DFT results

We ran r2SCAN+U on Li6Ni9(PO4)8 (space group #2) and found that its shear modulus is 43 GPa and its Young's modulus is 109 GPa.
We ran r2SCAN on Nb2S (niobium sulfide) (space group #12) and found that its shear modulus is 62 GPa and its Young's modulus is 161 GPa.
When Ta4Cu3 intermetallic (space group #191) is calculated with r2SCAN, the shear modulus is 95 GPa and the Young's modulus is 246 GPa.
When O3-type Na3BiNi2O6 is calculated with r2SCAN, the shear modulus is 69 GPa and the Young's modulus is 171 GPa.
We ran r2SCAN on SmBi2O4Cl (space group #123) and found that its shear modulus is 37 GPa and its Young's modulus is 96 GPa.
We ran r2SCAN on RuSi15C16 (space group #217) and found that its shear modulus is 188 GPa and its Young's modulus is 442 GPa.
When NiIrSi (nickel iridium silicide) (space group #216) is calculated with r2SCAN, the shear modulus is 87 GPa and the Young's modulus is 233 GPa.
When Sc3VO6 (scandium vanadium oxide) (space group #206) is calculated with r2SCAN, the shear modulus is 86 GPa and the Young's modulus is 223 GPa.
We ran r2SCAN on RbZr4S8 (rubidium zirconium sulfide) (space group #166) and found that its shear modulus is 15 GPa and its Young's modulus is 38 GPa.
We ran r2SCAN on Co3SnB (space group Pm-3m) and found that its shear modulus is 97 GPa and its Young's modulus is 248 GPa.
When Lu2ZnS4 (space group Pnma) is calculated with r2SCAN, the shear modulus is 35 GPa and the Young's modulus is 90 GPa.
When Fe8Ir (space group R-3) is calculated with r2SCAN, the shear modulus is 64 GPa and the Young's modulus is 172 GPa.